- ilmenite-type ZnSnO3 [R-3], neutral Zn vacancy, 40-atom cell: DFT-LDA net spin magnetic moment per cell 2 Bohr magnetons, maximum local spin moment 0.205 Bohr magnetons
- cubic trisodium bismuthide, substitutional Ge on the Bi site, 1 in 8: PBE+D3(BJ) net spin magnetic moment per cell 1.074 Bohr magnetons, maximum local spin moment 0.317 Bohr magnetons
- Cs2ClBr [#123], neutral vacant Cs site, 32-atom cell: DFT-LDA (remark: doubtful: the moment doesn't fit the electron count, so bands are partly filled on this k-mesh) net spin magnetic moment per cell 0.518 Bohr magnetons, maximum local spin moment 0.041 Bohr magnetons
- triclinic Mn4Al11, substitutional Cr on the Mn site (site 1 of 2), 1 in 8: GGA-PBE net spin magnetic moment per cell 3.003 Bohr magnetons, maximum local spin moment 1.149 Bohr magnetons
- delafossite copper indium oxide [#166], neutral vacant In site, 28-atom cell: r2SCAN meta-GGA net spin magnetic moment per cell 2.999 Bohr magnetons, maximum local spin moment 0.326 Bohr magnetons
- WMoS4 [#187], neutral W antisite on the S site (next to 3 Mo), 24-atom cell: DFT-LDA net spin magnetic moment per cell 2 Bohr magnetons, maximum local spin moment 1.403 Bohr magnetons
- Ga6Se5S, substitutional As on the Se site (site 5 of 5) in a sheet, 1 in 15: PBE+D3(BJ) net spin magnetic moment per cell 1 Bohr magnetons, maximum local spin moment 0.173 Bohr magnetons
- GeSi5 [P3m1], neutral Ge vacancy, 24-atom cell: HSE06 hybrid DFT (remark: doubtful) net spin magnetic moment per cell 0.500 Bohr magnetons, maximum local spin moment 0.109 Bohr magnetons